Calculated properties

With DFT-HSE06, we obtain for a complex of a vacancy on the O sublattice and a Cl dopant on an O site (V_O–Cl_O) in baddeleyite (ZrO2) (charge -2, spin 1/2, on the O site with 4 Zr at a mean 2.21 Å and the O site with 3 Zr at a mean 2.09 Å, about C1 symmetry, nucleus: Zr with 7 O at 2.06 to 2.25 Å, 3.44 Å from the atom with the most spin) (remark: not checked against measurements) an e²qQ/h (⁹¹Zr) of -26.3 MHz and a nuclear quadrupole coupling asymmetry η of 0.26.
With PBEsol on HSE06 geometries, we obtain for H in an interstitial position (H_i) in monoclinic ZrHfO4 (#7) (polar orthorhombic phase, Hf and Zr in alternate (001) planes, charge 0, spin 1/2, about C1 symmetry, nucleus: Zr with 7 O at 2.10 to 2.29 Å and 1 H at 2.56 Å, with the most spin) (remark: not checked against measurements; this charge is never the stable one) an e²qQ/h (⁹¹Zr) of 24.9 MHz.